rhombohedral AlAs₃Ga₃N [R3m]; vdW-DF-cx (remark: doubtful: it includes the strain energy of another functional's geometry); enthalpy of formation -0.23 eV/atom
orthorhombic Al₄As₃InP₂ [Imm2]; SCAN; enthalpy of formation -0.59 eV/atom
rhombohedral AlGaPtSc₄Zn [R3m]; rev-vdW-DF2 (remark: doubtful: it includes the strain energy of another functional's geometry); enthalpy of formation -0.69 eV/atom
orthorhombic GePt₆Si₂ [Cmmm]; r²SCAN; enthalpy of formation -0.66 eV/atom
tetragonal Ca₂O₅Sc₂ [P4/mmm]; r²SCAN; enthalpy of formation -3.38 eV/atom
monoclinic PtSe₈Sn₂Ti [Cm]; LDA (remark: doubtful: it includes the strain energy of another functional's geometry); enthalpy of formation -0.54 eV/atom
Ta2Mo3 [C2/m]; rev-vdW-DF2; enthalpy of formation -0.10 eV/atom
monoclinic C₂N₅Ti₆Zr [Cm]; MS2 (remark: doubtful: it includes the strain energy of another functional's geometry); enthalpy of formation -1.58 eV/atom
hexagonal NaRbS₄Sc₂ [P-6m2]; r²SCAN; enthalpy of formation -2.01 eV/atom
tetragonal In₂Mn [P4/mmm]; PBEsol; enthalpy of formation 0.11 eV/atom
monoclinic Ca₂CrO₆V [C2/m]; PBEsol; enthalpy of formation -2.65 eV/atom
trigonal C₂Cr₃N₄Ta₃ [P3m1]; PBEsol; enthalpy of formation -0.59 eV/atom
tetragonal IrPtRh₆ [P4/mmm]; TM (remark: doubtful: it includes the strain energy of another functional's geometry); enthalpy of formation -0.02 eV/atom
orthorhombic CdO₅Zn₄ [Immm]; BEEF-vdW (remark: doubtful: it includes the strain energy of another functional's geometry); enthalpy of formation -1.23 eV/atom
lacunar spinel GaS₈Ti₄; optB86b-vdW (remark: doubtful: it includes the strain energy of another functional's geometry); enthalpy of formation -1.43 eV/atom
V6PdPt [Pm-3]; SevenNet-l3i5 (machine-learned potential); enthalpy of formation -0.28 eV/atom
B2 LaMg; TPSS; enthalpy of formation -0.11 eV/atom [measured: formation enthalpy = -0.093232 eV/atom (298 K)]
tetragonal AlIn₂Te₄ [I-4]; PBEsol; enthalpy of formation -0.24 eV/atom
orthorhombic AgCuIrNi₅ [Immm]; r²SCAN (remark: doubtful: it includes the strain energy of another functional's geometry); enthalpy of formation 0.17 eV/atom
tetragonal LaPRhSi [P4/nmm]; PBEsol; enthalpy of formation -1.21 eV/atom
Hf2NbVN4 [P-1], P-1 order with 80% unlike pairs; r²SCAN+SOC (remark: doubtful: it includes the strain energy of another functional's geometry); enthalpy of formation -1.55 eV/atom
orthorhombic CdMn₂SSe₂ [Imm2]; r²SCAN (remark: not the ground state); enthalpy of formation -0.89 eV/atom
orthorhombic Al₃Cu₂Pt₃Rh [Pmm2]; MACE-MPA-0 (machine-learned potential); enthalpy of formation -0.25 eV/atom
tetragonal Co₂Cu₂MoTa₃ [P4mm]; HSE06; enthalpy of formation 0.08 eV/atom